## Cr segregated at the Σ7 (21-30)[0001] symmetric tilt grain boundary in hcp Ru, substituted for Ru where the boundary is most open, one solute atom per 0.61 nm² of grain boundary
r²SCAN results
remark: this method missed its lab check
ΔE_seg (bulk Ru substitutional reference, negative = exothermic segregation): -0.44 eV